Simulation summary

Q: What does DD-r2SCAN + one-dimensional multiphonon theory with HSE06 coupling give for Co on La's site in hexagonal La2O3 [P-3m1] (net spin 6 μB at charge +2 and 5 μB at charge +1) (remark: the same atoms are lower as another defect; the spin is unsure; the host also self-traps holes; from an extrapolated curve; such values missed their lab check badly, and real capture can be far faster)?
A: The hole capture cross section by direct multiphonon emission at 300 K for the defect in charge state +1 is 1.1e-16 cm².

Q: What does PBEsol on HSE06 geometries give for the scandium–magnesium complex ($\mathrm{Sc_{Si}}$–$\mathrm{Mg_{Si}}$) in 4H-SiC (4H polytype, charge 0, spin 3/2, on the hexagonal site of Si and the quasi-cubic site of Si, about Cs symmetry, nucleus: Mg with 4 C at 2.08 to 2.12 Å, part of the defect, 2.08 Å from the atom with the most spin) (remark: the ground state is unsure; the isotropic part lacks core polarization)?
A: The isotropic part of the ²⁵Mg hyperfine tensor is 2.55 MHz and the axial component b of the ²⁵Mg hyperfine tensor (A$_∥$ = A$_{iso}$ + 2b) is 0.49 MHz.

Q: What does r2SCAN+rVV10 give for polar orthorhombic (Pca21) Hf0.5Zr0.5O2 with Al on 6.25% of the cation sites and Cl on 3.12% of the anion sites (stress-free, one quasi-random Hf15Zr15Al2O62Cl2 cell) (remark: not checked against measurements)?
A: The a-axis length is 5.308 Å, the b-axis lattice parameter is 5.041 Å and the lattice parameter c is 5.079 Å.

Q: What does r2SCAN+rVV10 give for a single zinc atom on the (100) face of molybdenum (remark: this method missed its lab check on barriers; the slab's magnetism may be an artefact)?
A: The adatom migration barrier for hopping in the most favorable direction is 0.770 eV, the activation energy for surface diffusion by hopping, second-lowest-barrier direction is 0.895 eV and the exchange diffusion barrier with a surface atom is 1.431 eV.